Calculated properties

GdCdAsO (P4/nmm), -2.4% biaxial strain in the (001) plane, other dimensions held
functional: HLE17
largest spin moment on one atom: 6.585 μB

hexagonal InMn2N (#194)
functional: SevenNet-0 (machine-learned potential)
remark: not the ground state
bulk modulus: 81 GPa

scheelite-type O4SiZr, +1.5% biaxial strain in the (110) plane
functional: DFT (r2SCAN)
remark: doubtful
electron effective mass: 3.94 m_e

orthorhombic Ag2HfO4Rb2 (#21)
functional: GW (G0W0@HSE06)
computed smallest direct gap: 3.473 eV

hexagonal Al4CaPt6Sr (#191)
functional: HISS
computed band gap: 0.00 eV

Zn2PbSe4 (I-42m)
functional: DFT-LDA
remark: doubtful: it includes the strain energy of another functional's geometry
formation energy: -0.38 eV/atom

tetragonal Lu4S2SiSn (#119), on the lattice of Y4SnSiS2
functional: DFT (r2SCAN)
density of states within about 0.2 eV of the Fermi level: 0.135 states/eV per atom

rhombohedral AgCu2In2Pd3 (#160)
functional: SevenNet-0 (machine-learned potential)
elastic constant C11: 159.0 GPa
elastic constant C12: 113.9 GPa
elastic constant C13: 95.00 GPa
elastic constant C33: 174.0 GPa
elastic constant C44: 6.02 GPa

monoclinic BaCuMnTe3 (#11)
functional: SevenNet-0 (machine-learned potential)
volume: 29.7 Å³/atom

Hf2MnNi2 (Immm)
functional: MACE-MPA-0 (machine-learned potential)
volume: 15.7 Å³/atom

monoclinic C4H10Se (#4)
functional: PET-OMAD-S+D3(BJ) (machine-learned potential)
remark: without LO-TO splitting
highest zone-center phonon: 3023 cm-1

trigonal Ge4Ir (#152), +2% uniaxial strain along [11-20]
functional: DFT (r2SCAN)
density of states within about 0.4 eV of the Fermi level: 0.204 states/eV per atom
energy relative to the unstrained cell: 3.176 meV/atom
uniaxial stress, positive in tension: 3.012 GPa

tetragonal Cu2FeS4Sn (#121)
functional: DFT-LDA
remark: not the ground state
density of states within about 0.2 eV of the Fermi level: 0.382 states/eV per atom
spin polarisation near the Fermi level: -61.29 %
largest spin moment on one atom: 3.181 μB

tetragonal Au5In (#123)
functional: PET-OMat-S (machine-learned potential)
remark: without LO-TO splitting
highest zone-center phonon: 139 cm-1

Ir2PtNiSi4 (Amm2)
functional: DFT (PBEsol)
volume: 13.1 Å³/atom

hexagonal Sb2SiZr6 (#189)
functional: DFT (PBEsol)
density of states within about 0.2 eV of the Fermi level: 0.442 states/eV per atom
shear modulus (Hill average): 65.21 GPa
Young's modulus (Hill average): 166.9 GPa
elastic constant C11: 215.5 GPa
elastic constant C12: 97.32 GPa
elastic constant C13: 80.76 GPa

bcc F6S (#229)
functional: HSE06+D3
mean distance to the nearest neighbour: 1.563 Å
shortest distance from F to its first shell of neighbours: 1.563 Å
longest distance from F to its first shell of neighbours: 1.563 Å

monoclinic Al5Ru3 (#12)
functional: DFT (r2SCAN)
density: 6.597 g/cm³
mean distance to the nearest neighbour: 2.540 Å
lattice constant a: 8.926 Å
lattice constant b: 3.121 Å
lattice constant c: 8.616 Å
β of the conventional cell: 113.2 °

tetragonal NNbZr (#129)
functional: mBEEF
formation energy: -1.21 eV/atom

tetragonal Ba2GaNbO6 (#123), -2.4% uniaxial strain along [100], other dimensions held
functional: DFT (r2SCAN)
remark: without LO-TO splitting
highest zone-center phonon: 694 cm-1

tetragonal F2I2Rb2Sr (#139)
functional: PBEsol+D3
elastic Debye temperature: 195.8 K

orthorhombic AgAlO2 (#33)
functional: DFT (r2SCAN)
median energy of the optical transitions: 8.410 eV

cubic CoPt7 (#225), +1% biaxial strain in the (001) plane
functional: DFT-LDA
remark: doubtful
magnetic moment: 0.45 μB/atom

monoclinic AsNiTa2 (#11)
functional: vdW-DF3-opt1
density of states within about 0.2 eV of the Fermi level: 0.524 states/eV per atom

tetragonal Mg4SSe2Te (#121)
functional: DFT (PBEsol)
lattice constant a: 6.003 Å
lattice constant c: 11.89 Å
density: 3.216 g/cm³
mean distance to the nearest neighbour: 2.527 Å

rhombohedral N3P5Pb4 (#146)
functional: PET-OMat-S (machine-learned potential)
lowest optical phonon at the zone centre (negative if imaginary): 24.49 cm⁻¹

rhombohedral F4HLi5 (#166)
functional: PET-MAD-S 1.6+D3(BJ) (machine-learned potential)
formation energy: -2.69 eV/atom

Sc3CoPt2 (P4/mmm), at 8 GPa
functional: DFT (PBEsol)
change in volume: -4.947 %

cubic F6Mo (#229), at 6 GPa
functional: r2SCAN+D3(BJ)
elastic constant C11: 161.3 GPa
elastic constant C12: 9.96 GPa
elastic constant C44: -13.87 GPa

MgBeHg4Se6 (P3m1)
functional: PBE0-1/3
computed band gap: 1.51 eV

tetragonal Ca2H4Pd (#139)
functional: DFT-LDA
elastic constant C13: 35.16 GPa
elastic constant C33: 114.0 GPa
elastic constant C44: 29.67 GPa
Poisson's ratio (Hill average): 0.251
longitudinal speed of sound in a polycrystal: 5.224 km/s
transverse speed of sound in a polycrystal: 3.012 km/s

ZnZrF6 (P-31c)
functional: DFT (PBEsol)
volume: 14.0 Å³/atom